When the reaction O-H* + AlMe2(OiPr) → O-AlMe2* + iPrOH (AlMe2(OiPr) = isopropoxodimethylaluminium) on amorphous Al2O3 with 7.2 OH per nm² (1.11 nm² cell) is calculated with HSE06-D3(BJ)//r²SCAN+rVV10 (remark: r2SCAN+rVV10 missed its lab check on barriers; an unconfirmed saddle; one patch of a glass that a learned potential made; the slab has a lower form), the transition-state energy referenced to the reactants at infinite separation is -2.41 eV.
When the reaction O-H* + Al(iBu)3 → O-Al(iBu)2* + isobutane (Al(iBu)3 = triisobutylaluminium) on a-SiO₂ (4.1 OH/nm²) (1.45 nm² cell) is calculated with r²SCAN+rVV10 (remark: this method missed its lab check on barriers; one patch of a glass that a learned potential made; the reference surface relaxed to a lower form; the slab has a lower form), the transition-state energy referenced to the reactants at infinite separation is -1.11 eV.
We ran r²SCAN on r²SCAN+rVV10 geometries on the reaction Si-F + HBr → Si-Br + HF of one molecule with one Si-F bond in F-doped silicon oxide (SiOF) with 7 at.% F (amorphous Si₃₆F₈O₆₈ model) (at one 1.58 Å bond picked for a low product, with the attacked Si bonded to 1 F and 3 O, and the leaving F to 1 Si) (remark: barely checked against measurements; the glass is a bond-switching model; probably about 0.2 eV too low, to judge by coupled cluster on molecules) and found that its transition-state energy relative to the gas-phase molecule and pristine glass is 1.76 eV and its Ea (from the molecule's lowest state next to the bond) is 1.94 eV.
When the reaction Mo(PhEt)2 → C16H19Mo* + H* (by C-H scission, on the surface's metal atoms; Mo(PhEt)2 = bis(ethylbenzene)molybdenum) at a full inhibitor layer of butanethiol (bound by BuSH → C4H9S* + ½ H2; 5.6 per nm²) on clean (100) surface of TiN (1.78 nm² cell) is calculated with optB88-vdW//r²SCAN+rVV10 (remark: not checked against measurements; a structure isn't fully relaxed; from a constrained structure, not a true saddle; the inhibitors move aside, over an unknown barrier; the reference layer relaxed to a lower form), the transition-state energy referenced to the reactants at infinite separation is 3.78 eV and the ΔETS, inhibited minus uninhibited surface, each at its best site is 3.88 eV.
We ran optB88-vdW//r²SCAN+rVV10 on the reaction Hacac → acac* + H* (by O-H scission; Hacac = acetylacetone (enol)) on amorphous MoO₃ with 4.1 × 10¹⁴ OH/cm² (model of Mo native oxide) (1.46 nm² cell) (remark: r2SCAN+rVV10 missed its lab check on barriers; one patch of a glass that a learned potential made) and found that its transition-state energy referenced to the reactants at infinite separation is -0.67 eV.
When the reaction Hf(NMe2)4 → HfC8H24N4(H)* (in which the surface's O-H bond parts, with what it took from the surface in brackets; Hf(NMe2)4 = tetrakis(dimethylamido)hafnium) at a full inhibitor layer of aniline (bound by aniline + OH* → C6H6N* + H2O; 4.2 per nm²) on amorphous HfO2 with 6.7 OH per nm² (1.19 nm² cell) is calculated with rev-vdW-DF2//r²SCAN+rVV10 (remark: not checked against measurements; one patch of a glass that a learned potential made), the transition-state energy referenced to the reactants at infinite separation is 0.94 eV, the barrier height measured from the adsorbed state is 1.57 eV and the ΔETS, inhibited minus uninhibited surface, each at its best site is 2.81 eV.
When the reaction Mo(cht)(CO)3 → Mo(cht)(CO)2* + CO* (Mo(cht)(CO)3 = tricarbonyl(cycloheptatriene)molybdenum) at a full inhibitor layer of trimethoxy(propyl)silane (bound by Si(nPr)(OMe)3 → SiC5H13O2* + CH2O* + ½ H2; 2.0 per nm²) on bare W(110) slab (1.48 nm² cell) is calculated with optB88-vdW//r²SCAN+rVV10 (remark: not checked against measurements; from a constrained structure, not a true saddle; the inhibitors move aside, over an unknown barrier), the transition-state energy referenced to the reactants at infinite separation is 0.37 eV, the barrier height measured from the adsorbed state is 1.44 eV and the ΔETS, inhibited minus uninhibited surface, each at its best site is 5.18 eV.
When the reaction C6H17N2Si* + H2 → SiMe2(NMe2)2 + H* at a full inhibitor layer of bis(dimethylamino)dimethylsilane (bound by SiMe2(NMe2)2 → SiC6H17N2* + ½ H2; 0.7 per nm²) on bare Co(0001) slab (1.47 nm² cell) is calculated with RPBE//r²SCAN+rVV10 (remark: r2SCAN+rVV10 missed its lab check on layers' densities and losses; a higher saddle may lie on the way), the transition-state energy referenced to the reactants at infinite separation is 0.24 eV.
We ran rev-vdW-DF2//r²SCAN+rVV10 on the reaction RuO4 → RuO3* + O* at a full inhibitor layer of ethanethiol (bound by EtSH → C2H5S* + ½ H2; 6.3 per nm²), less one molecule per cell, on bare Ru(0001) slab (1.57 nm² cell) (remark: not checked against measurements; an unconfirmed saddle; the inhibitors move aside, over an unknown barrier) and found that its transition-state energy referenced to the reactants at infinite separation is -2.43 eV and its ΔETS, inhibited minus uninhibited surface, each at its best site is 2.11 eV.
We ran optB88-vdW//r²SCAN+rVV10 on the reaction N-H* + Hf(NMe2)4 → N-Hf(NMe2)3* + HNMe2 (Hf(NMe2)4 = tetrakis(dimethylamido)hafnium) at a full inhibitor layer of 2,2,6,6-tetramethyl-3,5-heptanedione (enol) (bound by Hthd + NH2* → C11H19O2* + NH3; 1.7 per nm²) on amorphous Si3N4 with 4.3 NH2 and 4.3 NH per nm² (1.16 nm² cell) (remark: not checked against measurements; from a constrained structure, not a true saddle; its edge-sharing tetrahedra may be unusually reactive; one patch of a glass that a learned potential made; the slab has a lower form) and found that its transition-state energy referenced to the reactants at infinite separation is 5.46 eV, its barrier height measured from the adsorbed state is 6.39 eV and its ΔETS, inhibited minus uninhibited surface, each at its best site is 6.40 eV.
When the reaction Ru(EtCp)(NC4H4) → C11H12NRu* + H* (by C-H scission; Ru(EtCp)(NC4H4) = (ethylcyclopentadienyl)(pyrrolyl)ruthenium) on bare C54-TiSi₂(001) slab (1.57 nm² cell) is calculated with RPBE//r²SCAN+rVV10 (remark: r2SCAN+rVV10 missed its lab check on barriers; its electronic state is in doubt; the slab has a lower form), the transition-state energy referenced to the reactants at infinite separation is -1.02 eV.
We ran optB88-vdW//r²SCAN+rVV10 on the reaction RuO4 → RuO4* (between the inhibitors) at a full inhibitor layer of butylphosphonic acid (bound by BuPO3H2 → PC4H10O3* + ½ H2; 5.4 per nm²), less one molecule per cell, on bare Cu(111) slab (1.48 nm² cell) (remark: not checked against measurements; the inhibitors move aside, over an unknown barrier; the reference layer relaxed to a lower form; the top may be a constrained point on the way into the layer) and found that its transition-state energy referenced to the reactants at infinite separation is -0.04 eV.
We ran r²SCAN+rVV10 on the reaction Mo(CO)6 → Mo(CO)5* + CO* at a full inhibitor layer of 1-octanethiol (bound by OctSH → C8H17S* + ½ H2; 5.9 per nm²) on bare Mo(110) slab (1.54 nm² cell) (remark: not checked against measurements; the inhibitors move aside, over an unknown barrier; the top may be a constrained point on the way into the layer) and found that its transition-state energy referenced to the reactants at infinite separation is 5.93 eV and its ΔETS, inhibited minus uninhibited surface, each at its best site is 11.24 eV.
We ran optB88-vdW//r²SCAN+rVV10 on the reaction Ru(dmbd)(CO)3 → Ru(dmbd)(CO)2* + CO* (Ru(dmbd)(CO)3 = tricarbonyl(2,3-dimethylbutadiene)ruthenium) on bare Pt(111) slab (1.07 nm² cell) (remark: r2SCAN+rVV10 missed its lab check on barriers; its electronic state is in doubt) and found that its transition-state energy referenced to the reactants at infinite separation is -2.27 eV.
We ran r²SCAN on r²SCAN+rVV10 geometries on the reaction Si-O + H2S → Si-SH + H-O of one molecule with one Si-O bond in methylated silica glass (SiCOH) with three Si atoms for every two methyl groups (simulation cell Si₂₇C₁₈O₄₅H₅₄) (at one 1.64 Å bond picked for a low product, with the attacked Si bonded to 3 O and 1 C, and the leaving O to 2 Si at an angle of 134° to the bond) (remark: barely checked against measurements; the glass is a bond-switching model; probably about 0.2 eV too low, to judge by coupled cluster on molecules; includes a lasting rearrangement of the glass) and found that its transition-state energy relative to the gas-phase molecule and pristine glass is 2.14 eV.
We ran r²SCAN+rVV10 on the reaction O-H* + MoCl5 → O-MoCl4* + HCl at a full inhibitor layer of butanethiol (bound by BuSH + OH* → C4H9S* + H2O; 3.1 per nm²) on a-Ta₂O₅ (4.7 OH/nm²) (1.27 nm² cell) (remark: not checked against measurements; from a constrained structure, not a true saddle; one patch of a glass that a learned potential made; other bonds change too; the reference layer relaxed to a lower form; the slab has a lower form) and found that its transition-state energy referenced to the reactants at infinite separation is -0.51 eV and its ΔETS, inhibited minus uninhibited surface, each at its best site is 1.63 eV.
We ran rev-vdW-DF2//r²SCAN+rVV10 on the etch step (*Si)2(*SiI)SiI + I(g) → (*Si)2SiI2 + *SiI• (I• breaking the Si-Si dimer bond) on Si(100)-(2×1) surface with every surface dimer terminated by one I per atom (1.18 nm² cell) (remark: r2SCAN+rVV10 missed its lab check on barriers; a higher saddle may lie on the way; includes the strain of a crowded layer; semilocal DFT tends to lower or remove radicals' barriers; the saddle may be that of another motion; without the halogen atom's spin-orbit coupling) and found that its energy of the TS referenced to the separated reactants is 0.85 eV.
When the reaction Si-Si + HF → Si-F + H-Si of one molecule with one Si-Si bond in amorphous SiOₓ with x = 1.5 (modelled as Si44O66) (at one 2.32 Å bond picked as typical, with the attacked Si bonded to 3 O and 1 Si, and the leaving Si to 2 O and 2 Si at angles of 97°, 109° and 130° to the bond) is calculated with r²SCAN+rVV10 (remark: barely checked against measurements; the glass is a bond-switching model; other bonds change too; probably about 0.2 eV too low, to judge by coupled cluster on molecules; the highest of 2 saddles; leaves out any barrier to the bond's final parting; a higher saddle may lie on the way), the transition-state energy relative to the gas-phase molecule and pristine glass is 1.22 eV and the Ea (from the molecule's lowest state next to the bond) is 1.35 eV.
When the reaction O-H* + Ru(cymene)(chd) → O-Ru(chd)(cymene·H)* (Ru(cymene)(chd) = (1,3-cyclohexadiene)(p-cymene)ruthenium) on Cu native-oxide surrogate, Cu₂O(100) with 5.6 bridging OH per square nanometer (1.43 nm² cell) is calculated with r²SCAN+rVV10 (remark: this method missed its lab check on barriers; a lower path may exist), the transition-state energy referenced to the reactants at infinite separation is 0.55 eV.